[our DFT code (r2SCAN)] GaP–35% GaAs solid solution with 10^16 cm⁻³ Zn doping, grown at 850 °C (anion share 0.45): log10 of the holes per cm³ = 16.00, acceptor level = 0.0358 eV, supersaturation = -1.53 eV
[r²SCAN] CuTi3C2 MAX phase: density = 5.32 g/cm³, energy above competing phases = 94 meV/atom, cohesive energy = 6.19 eV/atom, states at Fermi level = 0.61 per eV per atom
[r²SCAN] orthorhombic PtLa2CaGe2 in #62: magnetic moment = 0.00 μB/atom
[r²SCAN] orthorhombic InLuBaO4 in #62: magnetic moment = 0.00 μB/atom
[r²SCAN] SrNdNi2 in R3m: mean surface energy of the equilibrium shape = 0.68 J/m², share of the equilibrium shape on its main form of face = 44 %, flatness of the equilibrium shape = 2.18, elongation of the equilibrium shape = 1, sphericity of the equilibrium shape = 0.84, formation energy of a 5 nm particle = -0.003 eV per atom
[our DFT code (r2SCAN)] AlN doped to 10^16.5 cm⁻³ with magnesium, grown at 1150 °C in 10^−1 bar of hydrogen with the anion chemical potential a fraction 1 of the way from the anion-poor to the anion-rich limit, and subsequently annealed at 800 °C (remark: hydrogen from H2 or its compound with the anion, whichever gives it the lower chemical potential): Fermi level at 300 K = 0.265 eV
[r²SCAN] orthorhombic Ta2LiO6 in #65: density = 7.09 g/cm³, cohesive energy = 6.54 eV/atom
[VASP (PBEsol with hybrid band edges)] crystal of Cu2O grown at anion share 1 and a temperature of 900 °C, with sodium doping of 10^18.5 per cm³: acceptor level = 0.145 eV
[PBE] H2N–Si(O)–Si–OH dimers at +0.5% strain: strain and crowding energy = 0.78 eV per dimer
[r²SCAN] cubic AgLi3Te2 in #206: formation energy = -0.92 eV/atom
[r²SCAN] Ba3Y2O5Se in Pmm2: formation energy = -3.19 eV/atom
[a learned potential, at 300 K with vibrations, on a structure that the potential relaxed and DFT didn't] CsSrPd3Sb3 in C2/m: volume at 300 K with vibrations by a learned potential = 26.17 Å³ per atom